Computed values

We ran PBEsol ΔSCF on r²SCAN+rVV10 geometries on a surface O atom (bonded to 4 Zn; 1.6 Å below the adsorbate-free surface's top heavy atom) beside intact adsorbed EtSH on fluorinated wurtzite ZnO(10-10) slab, 11.9 F per nm² (0.75 nm⁻² coverage) (remark: its lab check passed, but had no case like this; the surface is metastable, as it has a lower form; a bond of the surface opens) and found that its binding energy Eb of the oxygen 1s level with respect to the vacuum level of the surface without adsorbates (calibrated to one measured line) is 537.30 eV and its O 1s CLS relative to the substrate component is 0.11 eV.